Computed values

BaAuSb (space group #194) by r²SCAN+rVV10 -> energy of the cheapest swap of two unlike atoms 1.60 eV
Co₂VGa (space group #225) by r2SCAN -> energy of the cheapest swap of two unlike atoms 1.39 eV
TlTmTe₂ (space group #166) by r²SCAN+rVV10 -> energy of the cheapest swap of two unlike atoms 2.20 eV
SrIn₂Bi₂ (space group #194) by r²SCAN+rVV10 -> energy of the cheapest swap of two unlike atoms 1.50 eV
Ra₂ZnBi₂ (space group #72) by r²SCAN+rVV10 -> energy of the cheapest swap of two unlike atoms 3.18 eV
Co2VSi (space group Fm-3m) by r2SCAN -> energy of the cheapest swap of two unlike atoms 0.84 eV
chalcopyrite AgInS₂ (space group #122) by r2SCAN -> energy of the cheapest swap of two unlike atoms 1.24 eV
chalcopyrite BeSnAs2 (space group I-42d) by r²SCAN+rVV10 -> energy of the cheapest swap of two unlike atoms 0.95 eV
Ru₂FeSi (space group #225) by r2SCAN -> energy of the cheapest swap of two unlike atoms 0.77 eV
Ag3NbS4 (space group P-43m) by r2SCAN -> energy of the cheapest swap of two unlike atoms 3.39 eV
ScNiAs (space group #216) by r2SCAN -> energy of the cheapest swap of two unlike atoms 7.21 eV